With RPBE//rev-vdW-DF2, we obtain for CC(O)CHC(CF2)O on θ-CuAl2(101), Al/Cu termination (remark: the same calculation in rev-vdW-DF2 missed its lab check) an E_f (vs. CH4(g), H2O(g), HF(g), H2(g)) of 10.01 eV.

Calculations on NH2 on Rh(111) with 3.0 preadsorbed PF3 per nm² (lateral cell area: 1.01 nm²) with optB88-vdW//rev-vdW-DF2 (remark: the same calculation in rev-vdW-DF2 missed its lab check on clean surfaces) yield a formation energy (reference species: NH3(g), H2(g)) of -0.56 eV and an adsorption energy relative to that on the clean surface (positive = destabilized) of -0.08 eV.